DFT results

crystal  space group  method  bulk modulus B [GPa]
Na3LiWO5  P-1  r2SCAN meta-GGA  68
Na2Ge2O5  #14  r2SCAN meta-GGA  42
CuIr24O52  #12  r2SCAN meta-GGA  140
Ti15S28  #147  r2SCAN+rVV10  50
NiSnF6  #148  r2SCAN meta-GGA  31
ScTi3Sn7SbO16  #4  r2SCAN meta-GGA  69
CaHf4Ge4  #14  r2SCAN meta-GGA  110
BaSiBO4F  #9  r2SCAN meta-GGA  91
V2W10N13  #127  r2SCAN meta-GGA  342
AcVO4  P21/c  r2SCAN meta-GGA  98
LiOH·H2O  #20  r2SCAN+rVV10  42
ZnGeSe3  #17  r2SCAN meta-GGA  37
Nb10S16F3  P3m1  r2SCAN+rVV10  75
Y2BeS4  Pnma  r2SCAN meta-GGA  73
LiAcMgN2  #10  r2SCAN meta-GGA  101
GaSnO2  #166  r2SCAN meta-GGA  147